C15 ZrMo2 (Fd-3m), Hf substituting for Zr, 25% Hf; PBE; N(E) within ~0.4 eV of E$_F$ 0.634 states/eV per atom
PbSi4C5 (I-4), neutral Si vacancy, 30-atom cell, from the pure elements; r2SCAN (remark: doubtful: it includes the strain energy of another functional's geometry); E$_f$ 7.88 eV